First-principles data

According to DFT-r2SCAN, diffusion of interstitial Be in m-HfO₂ (path: the lowest for long-range travel along one line, charge +2) (remark: a rival form or path lies close; not checked against measurements) has a lowest principal value of the migration dipole tensor, P_saddle − ⟨P_ground⟩ with the ground state averaged over its orientations (positive when it dilates the lattice) of -5.3 eV, a middle eigenvalue of ΔP = P_saddle − ⟨P_ground state⟩, with ⟨ ⟩ the average over orientations (positive for lattice expansion) of 3.4 eV and a largest principal value of the saddle-point elastic dipole tensor relative to the orientationally averaged ground-state dipole tensor (positive for lattice expansion) of 9.9 eV.
According to DFT-r2SCAN, Ag impurity at the Σ7 (213̄0)[0001] symmetric tilt grain boundary in hexagonal close-packed Ru (substitutional at a Ru site 2.1 Å from the GB plane, one solute per 0.61 nm²) (remark: this method missed its lab check) has a solute binding energy relative to a substitutional site in bulk Ru, negative if bound of -0.43 eV.